Simulation summary

| compound | space group | case | method | remark | result |
|---|---|---|---|---|---|
| monoclinic hafnia | - | Si_Hf-Oᵢ, charge 0, on the O site with 4 Hf at 2.14 to 2.25 Å | DFT-r2SCAN | - | Bader charge of O (one atom 0.9 Å from the defect's centre) -0.81 e; Bader charge of O (mean over 3 atoms 2.0 Å from the defect's centre, the lower in value of 2 sorts there) -1.47 e; Bader charge of O (one atom 2.0 Å from the defect's centre, the higher in value of 2 sorts there) -0.69 e; Bader charge of O (mean over 2 atoms 2.5 Å from the defect's centre) -1.28 e; Bader charge of O (one atom 2.6 Å from the defect's centre) -1.44 e; Bader charge of Hf (one atom 3.1 Å from the defect's centre) 2.66 e |
| amorphous InGaZnO₄ with 6.9 OH groups/nm² | - | O atom (bonded to 2 O) of intact adsorbed O3, coverage 0.86 per nm² | r2SCAN on r2SCAN+rVV10 geometries | one small patch, and a learned potential made the glass; the surface is metastable, as it has a lower form; a bond of the surface opens; less sure, as electrons probably drifted into a level that the hole pulls down | Bader charge of O (with the core hole, counting its charge) 0.02 e; adsorbate's gain of Bader electrons with the core hole (which overstates the charge transfer) 0.43 |
| (101) surface of α-cristobalite SiO₂ with a single-silanol density of 4.9 nm⁻² | - | O atom (in Cl3GeH2HfO3; bonded to Ge and Hf) of the adsorbed product of the step Ge-O-H* + HfCl4 → Ge-O-HfCl3* + HCl (earlier: GeCl4 binds at O-H and loses Cl as HCl, then H2O replaces the grafted group's Cl with OH, releasing HCl (three times)), coverage 0.61 per nm² | r2SCAN on r2SCAN+rVV10 geometries | the product may have lower forms | Bader charge of O (ground state) -1.21 e; Bader charge of O (with the core hole, counting its charge) -0.71 e; adsorbate's gain of Bader electrons with the core hole (which overstates the charge transfer) 0.15 |
| α-Al2O3 | R-3c | P on O's site, charge +1 | DFT-r2SCAN | - | Bader charge of O (one atom 2.8 Å from the defect's centre) -1.67 e; Bader charge of O (mean over 4 atoms 2.9 Å from the defect's centre) -1.67 e; Bader charge of O (one atom 3.0 Å from the defect's centre) -1.66 e; Bader charge of Al (one atom 3.0 Å from the defect's centre) 2.51 e; Bader charge of Al (one atom 3.1 Å from the defect's centre) 2.51 e; Bader charge of O (one atom 3.9 Å from the defect's centre) -1.67 e |